Simulation summary

With MGGAC, we obtain for the (101) surface of TaPt (P4/mmm) (18.4 Å film) a density of states N(E) averaged over approximately E_F ± 0.2 eV of 0.683 states/eV per atom. Calculations on B1 CaO with r2SCAN meta-GGA yield a computed band gap of 4.20 eV. In the lab, it shows a band gap of 7.0 eV.